Calculated properties

Q: What does DD-r2SCAN give for F on O's site next to a vacancy of O in α-quartz SiO2 (P3221) (net spin 0 μB at charge +1 and 1 μB at charge 0) (remark: one vibration describes it poorly; such values missed their lab check)?
A: The Huang–Rhys factor for lattice relaxation after the charge-state change 0 → +1, evaluated in charge state +1 is 43, the 1D effective phonon energy ħΩ, charge +1, +1/0 CCD is 47 meV, the Huang–Rhys factor for lattice relaxation after the charge-state change +1 → 0, evaluated in charge state 0 is 66, the 1D effective phonon energy ħΩ, charge 0, +1/0 CCD is 36 meV, the photoluminescence linewidth at 0 K for recombination of a conduction-band electron with the defect in charge state +1 is 0.61 eV and the PL band width W(0 K) for hole capture by the 0 state is 0.64 eV.

Task: estimate the HSE06 result for the N_i defect in HfZrO4 (Pc) (μ_tot(q = 0) = 1 μB, μ_tot(q = -1) = 0 μB) (remark: one vibration describes it poorly; such values missed their lab check).
Answer: Huang–Rhys factor for lattice relaxation after the charge-state change -1 → 0, evaluated in charge state 0 56, 1D effective phonon energy ħΩ, charge 0, 0/-1 CCD 28 meV, Huang–Rhys factor for lattice relaxation after the charge-state change 0 → -1, evaluated in charge state -1 38, 1D effective phonon energy ħΩ, charge -1, 0/-1 CCD 40 meV and photoluminescence linewidth at 0 K for recombination of a conduction-band electron with the defect in charge state 0 0.39 eV